Simulation summary

| Compound | Case | Method | Remark | Result |
|---|---|---|---|---|
| amorphous InGaZnO4 with a low mass density of 5.24 g cm⁻³ | Zn atom (neighbours O at 1.95, 1.96, 1.99 and 2.01 Å; nearest metal In at 2.89 Å; 2.93 Å from the defect) at interstitial H (charge +1; as a hydroxyl; nearest metals Ga at 2.4 Å, Zn at 2.5 Å, In at 2.9 Å, Zn at 2.9 Å and Zn at 3.0 Å) | r2SCAN | such values missed their lab check; a learned potential made the glass; includes a lasting rearrangement of the glass | ⁶⁷Zn quadrupole coupling C_Q (eQV_zz/h) 28.1 MHz; asymmetry parameter of the nuclear quadrupole interaction 0.07 |
| bcc molybdenum (55-4)/(-1-18) grain boundary (Σ3, asymmetric tilt about [1-10]) | - | LAK + Landauer transport | the same calculation in r2SCAN missed its lab check | ASR (area-specific resistance) 0.818 fΩ m²; ⟨R⟩ for electrons impinging from the (55-4) grain 48.3 %; ⟨R⟩ for electrons impinging from the (-1-18) grain 49.7 %; Landauer conductance per unit area 0.5995 ×10¹⁵ S/m² |